formula; symmetry; case; theory; average volume per atom [A^3/atom]
WMoS3Te; P3m1; biaxially strained by -1.5% in the (0001) plane; PBE+D3(BJ); 18.4
Rb2PdCl4; P4/mmm; -; PET-MAD-S 1.6 (machine-learned potential); 32.4
La2CdGe; Amm2; -; PET-OMAD-S (machine-learned potential); 28.3
CsRbPtCl6; F-43m; at 4 GPa; PET-MAD-S 1.6 (machine-learned potential); 24.6